- Ir (space group Fm-3m), free-standing 0.22 nm thick (111) film, 1 atomic layer, 300 K, current along [10-1]: PBEsol on rescaled r2SCAN geometries (remark: not checked against measurements; the relaxation wasn't fully converged) ballistic conductance per unit width at E − EF = -0.2 eV 11.0 G₀/nm, ballistic conductance per unit width at E − EF = -0.1 eV 10.8 G₀/nm, ballistic conductance per unit width at E − EF = +0.1 eV 10.1 G₀/nm, ballistic conductance per unit width at E − EF = +0.2 eV 8.81 G₀/nm
- Rh (space group Fm-3m), free-standing 1.76 nm thick (111) film, 8 atomic layers, with 8 F atoms/nm² adsorbed in an ordered layer on the top face, 300 K, current along [10-1]: PBEsol on rescaled r2SCAN geometries (remark: not checked against measurements) ballistic conductance divided by width (Gb/W) 36.3 G₀/nm, ballistic conductance per unit area 1.61 ×10¹⁵ S/m², ballistic conductance per area normalized to the bulk value 0.693, σ/σ_bulk (same constant τ) 0.481
- RhAl (space group Pm-3m), free-standing 1.05 nm thick (110) film, 5 atomic layers, with 8 Cl atoms/nm² adsorbed in an ordered layer on the top face, 300 K, current along [1-10]: PBEsol on rescaled r2SCAN geometries (remark: not checked against measurements; the adsorbed atoms are so close that they probably repel and overlap) ballistic conductance divided by width (Gb/W) 4.56 G₀/nm, ballistic conductance per unit area 0.336 ×10¹⁵ S/m², ballistic conductance per area normalized to the bulk value 0.795, σ/σ_bulk (same constant τ) 0.515, ballistic conductance relative to the clean film along the same crystal direction 0.865
- CoSi₂ (space group #225), unsupported 3.07-nm-thick nanosheet with (111) faces, made, 30 atomic layers, both faces Si-terminated and cut 0.77 Å above the next Co layer, with 8.2 O atoms/nm² adsorbed in an ordered layer on the top face, 300 K, current along [1-21]: r2SCAN (remark: not checked against measurements) ballistic conductance per unit width at E − EF = -0.2 eV 30.7 G₀/nm, ballistic conductance per unit width at E − EF = -0.1 eV 29.2 G₀/nm, ballistic conductance per unit width at E − EF = +0.1 eV 26.5 G₀/nm, ballistic conductance per unit width at E − EF = +0.2 eV 24.8 G₀/nm
- MoP (space group P-6m2), free-standing 1.11 nm thick (0001) film, 7 atomic layers, both faces P-terminated, 300 K, current along [1-100]: PBEsol + non-self-consistent spin-orbit coupling on rescaled r2SCAN geometries (remark: not checked against measurements; very sensitive to the Fermi level) ballistic conductance divided by width (Gb/W) 4.02 G₀/nm, ballistic conductance per unit area 0.282 ×10¹⁵ S/m², ballistic conductance per area normalized to the bulk value 0.455, σ/σ_bulk (same constant τ) 0.239
- WSi₂ (space group #139), unsupported 1.19-nm-thick nanosheet with (101) faces, made, 12 atomic layers, both faces Si-terminated and cut 0.99 Å above the next W layer, 300 K, current along [1-1-1]: PBEsol + non-self-consistent spin-orbit coupling on rescaled r2SCAN geometries (remark: not checked against measurements) ballistic conductance per unit width at E − EF = -0.2 eV 7.33 G₀/nm, ballistic conductance per unit width at E − EF = -0.1 eV 6.73 G₀/nm, ballistic conductance per unit width at E − EF = +0.1 eV 5.41 G₀/nm, ballistic conductance per unit width at E − EF = +0.2 eV 4.69 G₀/nm
- Pt (space group #225), unsupported 1.36-nm-thick nanosheet with (111) faces, made, 6 atomic layers, 300 K, current along [1-21]: r2SCAN on rescaled PBEsol geometries (remark: not checked against measurements) ballistic conductance divided by width (Gb/W) 30.3 G₀/nm, ballistic conductance per unit area 1.72 ×10¹⁵ S/m², ballistic conductance per area normalized to the bulk value 0.835, σ/σ_bulk (same constant τ) 0.753
- NiSi2 (space group Fm-3m), free-standing 0.62 nm thick (111) film, 6 atomic layers, both faces Si-terminated and cut 0.78 Å above the next Ni layer, 300 K, current along [1-21]: RPBE on rescaled r2SCAN geometries (remark: not checked against measurements; a slightly lower magnetic state may exist) ballistic conductance divided by width (Gb/W) 5.54 G₀/nm, ballistic conductance per unit area 0.679 ×10¹⁵ S/m², ballistic conductance per area normalized to the bulk value 1.09, σ/σ_bulk (same constant τ) 0.938
- MoSi2 (space group I4/mmm), free-standing 1.19 nm thick (101) film, 12 atomic layers, both faces Si-terminated and cut 0.99 Å above the next Mo layer, 300 K, current along [1-1-1]: r2SCAN (remark: not checked against measurements) ballistic conductance divided by width (Gb/W) 6.24 G₀/nm, ballistic conductance per unit area 0.408 ×10¹⁵ S/m², ballistic conductance per area normalized to the bulk value 3.01, σ/σ_bulk (same constant τ) 1.69
- WC (space group P-6m2), free-standing 2.41 nm thick (0001) film, 17 atomic layers, both faces W-terminated, 300 K, current along [11-20]: PBEsol on rescaled r2SCAN geometries (remark: not checked against measurements) ballistic conductance divided by width (Gb/W) 10.9 G₀/nm, ballistic conductance per unit area 0.353 ×10¹⁵ S/m², ballistic conductance per area normalized to the bulk value 1.16, σ/σ_bulk (same constant τ) 1.16
- RhSi (space group #198), unsupported 0.54-nm-thick nanosheet with (111) faces, made, 8 atomic layers, unlike faces with the top one Rh-terminated and cut 0.81 Å above the next Si layer, 300 K, current along [1-21]: r2SCAN (remark: not checked against measurements) ballistic conductance per unit width at E − EF = -0.2 eV 1.66 G₀/nm, ballistic conductance per unit width at E − EF = -0.1 eV 2.40 G₀/nm, ballistic conductance per unit width at E − EF = +0.1 eV 2.24 G₀/nm, ballistic conductance per unit width at E − EF = +0.2 eV 1.83 G₀/nm
- Au (space group #225), unsupported 1.91-nm-thick nanosheet with (111) faces, made, 8 atomic layers, 300 K, current along [1-21]: PBEsol on rescaled r2SCAN geometries (remark: not checked against measurements) ballistic conductance divided by width (Gb/W) 21.0 G₀/nm, ballistic conductance per unit area 0.862 ×10¹⁵ S/m², ballistic conductance per area normalized to the bulk value 0.976, σ/σ_bulk (same constant τ) 0.965
- CoSi (space group #198), unsupported 1.24-nm-thick nanosheet with (110) faces, made, 24 atomic layers, both faces Si-terminated and cut 0.58 Å above the next Co/Si layer, 300 K, current along [1-10]: PBEsol on rescaled r2SCAN geometries (remark: not checked against measurements; functionals differ widely on its moments) ballistic conductance per unit width at E − EF = -0.2 eV 4.07 G₀/nm, ballistic conductance per unit width at E − EF = -0.1 eV 4.41 G₀/nm, ballistic conductance per unit width at E − EF = +0.1 eV 4.42 G₀/nm, ballistic conductance per unit width at E − EF = +0.2 eV 3.61 G₀/nm
- Cu (space group Fm-3m), free-standing 0.76 nm thick (110) film, 6 atomic layers, 300 K, current along [1-10]: RPBE on rescaled r2SCAN geometries (remark: not checked against measurements) ballistic conductance divided by width (Gb/W) 12.5 G₀/nm, ballistic conductance per unit area 1.24 ×10¹⁵ S/m², ballistic conductance per area normalized to the bulk value 1.11, σ/σ_bulk (same constant τ) 1.05
- Al₃Sc (space group #221), unsupported 4.01-nm-thick nanosheet with (111) faces, made, 17 atomic layers, 300 K, current along [10-1]: PBEsol on rescaled r2SCAN geometries (remark: not checked against measurements) ballistic conductance divided by width (Gb/W) 21.1 G₀/nm, ballistic conductance per unit area 0.409 ×10¹⁵ S/m², ballistic conductance per area normalized to the bulk value 0.710, σ/σ_bulk (same constant τ) 0.496
- NbAs (space group #109), unsupported 1.77-nm-thick nanosheet with (001) faces, made, 12 atomic layers, unlike faces with the top one Nb-terminated, with 8.3 F atoms/nm² adsorbed in an ordered layer on the top face, 300 K, current along the less conductive in-plane <100> axis: RPBE on rescaled r2SCAN geometries (remark: not checked against measurements) ballistic conductance divided by width (Gb/W) 4.22 G₀/nm, ballistic conductance per unit area 0.184 ×10¹⁵ S/m², ballistic conductance per area normalized to the bulk value 3.43, σ/σ_bulk (same constant τ) 2.21, ballistic conductance relative to the clean film along the same crystal direction 0.681